Calculated properties

crystal; case; method; remark; quadrupole coupling C_Q of ⁷¹Ga [MHz]
amorphous In-Ga oxide (In:Ga = 1:5); "Ga atom (bonded to 4 O; 3.62 Å from the defect) at an O vacancy holding two H (charge 0; as two H on metals; the missing O was bonded to 3 Ga; nearest metals Ga at 1.9 Å, Ga at 1.9 Å, Ga at 2.1 Å, Ga at 3.1 Å and Ga at 3.6 Å)"; LAK on r2SCAN geometries; "such values missed their lab check; a learned potential made the glass"; -19.0
amorphous Ga-Zn oxide (Ga:Zn = 1:5); "Ga atom (bonded to 4 O; 3.51 Å from the defect) at an O vacancy holding one H (charge -1; as H on metal; the missing O was bonded to 4 Zn; nearest metals Zn at 1.9 Å, Zn at 2.0 Å, Zn at 2.1 Å, Zn at 2.2 Å and Zn at 3.4 Å)"; LAK on r2SCAN geometries; "such values missed their lab check; a learned potential made the glass; it may ionize in a larger cell; metals trap two of the electrons, and in HSE06 such forms are almost never as stable as charge +1; the sign means little, as η is near 1"; -11.6